Computed values

When Ga₃Al₃P₄As₂ in No. 156 is calculated with PBEsol+SOC, the electron effective mass is 0.35 m_0. We ran DFT-PBEsol on Li₄CoSn₂S₇ in No. 5 and found that its electron effective mass is 1.18 m_0. When MgV₂O₅ in No. 63 (at p = 6 GPa) is calculated with DFT-r2SCAN, the electron effective mass is 2.55 m_0. When Cs₂Na₂HfSe₄ in No. 21 is calculated with DFT-r2SCAN, the electron effective mass is 0.50 m_0. We ran rVV10 on C₆H₈Cl₂N₂Pd in No. 13 (+1% (010) biaxial strain) and found that its electron effective mass is 1.66 m_0. When As2SO2 in C2 (+1.5% biaxial strain in the (001) plane) is calculated with r²SCAN+D3(BJ), the electron effective mass is 0.80 m_0. When C₃₀H₁₂O₄ in No. 2 (at p = 4 GPa) is calculated with HSE06+D3 (remark: doubtful), the electron effective mass is 2.16 m_0. We ran DFT-PBEsol on Mg₂HgS₂Te in No. 8 and found that its electron effective mass is 0.16 m_0. We ran DFT (LDA) on BeCdSi2As4 in I-4 and found that its electron effective mass is 0.24 m_0. When InGa₇Se₅S₃ in No. 156 (at p = 3 GPa) is calculated with rev-vdW-DF2, the electron effective mass is 0.13 m_0. When cubic potassium hexachlorostannate in No. 225 is calculated with LAK, the electron effective mass is 0.46 m_0. When TiWO₅ in No. 15 is calculated with DFT-r2SCAN, the electron effective mass is 0.68 m_0. When yttrium oxyiodide in No. 166 (+2.4% (0001) biaxial strain) is calculated with DFT (LDA), the electron effective mass is 1.30 m_0. When Sr₂Ca₂Sb₂Se in No. 139 is calculated with WC (remark: doubtful), the electron effective mass is 0.25 m_0. We ran r²SCAN+D3(BJ) on C₁₆H₄F₆P₂Se₂ in No. 2 and found that its electron effective mass is 3.65 m_0. We ran AM05 on Föppl-structure lithium peroxide (uniaxially strained by +1.5% along [1-100]) and found that its electron effective mass is 0.89 m_0. When S2As2O9 in P21/c is calculated with r²SCAN+D3(BJ)+SOC, the electron effective mass is 1.59 m_0. When PbTi₂SiO₆ in No. 225 (at p = 8 GPa) is calculated with LAK (remark: doubtful), the electron effective mass is 0.32 m_0. When C₁₆H₄Br₄N₄ in No. 2 is calculated with DFT (LDA) (remark: doubtful), the electron effective mass is 3.24 m_0. When Ba₄SbTe₂F in No. 139 is calculated with DFT-PBEsol (remark: doubtful: the gap is so narrow that the bands may be inverted), the electron effective mass is 0.36 m_0. We ran vdW-DF2 on In₃GaSe₃S in No. 160 (shear strain of +3.6% between the [11-20] and [0001] directions) and found that its electron effective mass is 0.08 m_0. When PbZn2Se2Te in P3m1 is calculated with DFT-r2SCAN, the electron effective mass is 0.71 m_0. We ran DFT-PBEsol on potassium hydrogen difluoride in No. 194 (constrained to the TlHF₂ lattice) and found that its electron effective mass is 0.65 m_0. We ran DFT-PBEsol on Al₄GaAs₅ in No. 82 (remark: doubtful) and found that its electron effective mass is 0.32 m_0.